Si-I, substitutional Cl (ClSi), defect charge +2, spin magnetic moment 1 μ_B / r²SCAN (remark: rough, as an atom is too loosely held to be harmonic; its structure depends on the supercell's size) / on-site IFC of Cl (softest axis) 0.9 eV/Å² / on-site force constant of Cl along the intermediate principal axis 0.9 eV/Å² / Cl self-force constant along the stiffest principal axis 4.0 eV/Å²